We ran PBE+D3(BJ) on a sheet of MgGeBr6 in R3 (2 layers) and found that its IP is 7.07 eV. When a (11-20) film of Al4C2Si (about 7 Å thick (on the ordered crystal's own axes)) is calculated with PBE+D3(BJ), the IP is 4.15 eV. We ran RPBE on a (100) slab of Zn₆TeS₂Se₃ in C2, No. 5 (11.9-Å-thick slab) and found that its IP is 5.41 eV. When the (11-20) surface of GaAlN2 in R3m (6.3 Å film) is calculated with HSE06@PBE, the IP is 6.63 eV. When a (001) slab of ordered Ge₀.₅Si₀.₅O₂ in P2/c, No. 13 (7.0-Å-thick slab) is calculated with r²SCAN, the IP is 7.62 eV. We ran HSE06 on a (110) slab of zircon VLuO₄ (7.5-Å-thick slab) and found that its IP is 8.60 eV. We ran r²SCAN on a (001) slab of rutile HfO₂ in P4₂/mnm, No. 136 (9.6-Å-thick slab) and found that its IP is 6.27 eV. When a 2D sheet of H₂MnO₂ is calculated with RPBE, the IP is 2.26 eV. When a (100) slab of SiO₂ in Pna2₁, No. 33 (5.1-Å-thick slab) is calculated with PBE+D3(BJ), the IP is 8.39 eV. In experiments on SiO2 (amorphous), the ionisation energy is 9.4 eV. When a (112̄0) slab of ordered Cd₀.₅Mg₀.₅S₀.₅Se₀.₅ in R3m, No. 160 (8.3-Å-thick slab) is calculated with r²SCAN, the IP is 6.36 eV. When a (100) slab of VNa₃O₄ in I4̄2m, No. 121 (5.0-Å-thick slab) is calculated with GGA-PBEsol, the IP is 4.61 eV. When a 2D sheet of ordered Al₀.₅Ga₀.₅Te is calculated with PBE0@PBE, the IP is 5.67 eV.